Computed values

W3Mo2S10 (space group Cm) by PET-OMAD-S+D3(BJ) (machine-learned potential) => energy of formation -1.06 eV/atom
M-GdNbO4, Ir_{Nb}, sublattice concentration 1/4 by SCAN+rVV10 => net spin moment of the cell 28 μB, largest spin moment on one atom 6.829 μB
tetragonal CdZn4Te5 (space group I-4, no. 82), (100) slab, d_slab = 19.4 Å by WC => electron affinity 4.18 eV
monoclinic Ba2SrSn2Sb4 (space group C2/m, no. 12), Si_{Sb} (7-fold site), sublattice concentration 1/16 by PET-OMat-S (machine-learned potential) => substitution energy 0.79 eV
Pd3Se (space group Cmcm), (100) surface, 11.5 Å film by HSE06 hybrid DFT => calculated band gap 0.00 eV
In3GaNAs3 (space group P1), Pb substituting for Ga, 1 in 4 by r2SCAN+SOC => density of states within about 0.4 eV of the Fermi level 0.109 states/eV per atom
monoclinic Cu2HgSnS2Te2 (space group C2, no. 5), Mg_{Cu}, sublattice concentration 1/8 by DFT-LDA (remark: doubtful: it includes the strain energy of another functional's geometry) => substitution energy -1.42 eV
triclinic Co2Ni3Pt5Cu6 (space group P1, no. 1) by r2SCAN meta-GGA => net moment 0.45 μB/atom
tetragonal RhNi (space group I4_1/amd, no. 141), neutral V_{Rh}, 36-atom supercell, Rh-rich conditions by MACE-MPA-0 (machine-learned potential) => defect formation energy 1.70 eV
tetragonal MgZnGaAl2 (space group I4mm, no. 107), Hg_{Al}, sublattice concentration 1/10 by HSE12s => density of states within about 0.4 eV of the Fermi level 0.213 states/eV per atom
orthorhombic BaSrGe2 (space group Pmc2_1, no. 26), (010) slab, d_slab = 6.3 Å by DFT (PBEsol) => surface energy 0.63 J/m2
tetragonal Ba2AuIn3Al4 (space group P-4m2, no. 115), neutral V_{Ba}, pure-element reservoirs, 30-atom supercell by HSE06 hybrid DFT (remark: doubtful: it includes the strain energy of another functional's geometry) => defect formation energy 3.45 eV
vacancy-ordered double perovskite Rb2TeI6 (space group P4/mnc), neutral I vacancy (3-fold site), 36-atom cell by DFT-LDA => net spin moment of the cell 1 μB, largest spin moment on one atom 0.484 μB
Ge2PtSe2Te2 (space group C2/m) by rVV10 => lowest optical phonon at the zone centre (negative if imaginary) 43.52 cm⁻¹
cubic PdNiZnIn (space group F-43m, no. 216), (110) slab, d_slab = 10.9 Å by DFT (PBEsol) => density of states within about 0.2 eV of the Fermi level 0.502 states/eV per atom
IrTe5 (space group C2/m), (010) surface, 6.1 Å film by DFT-LDA => density of states within about 0.2 eV of the Fermi level 0.572 states/eV per atom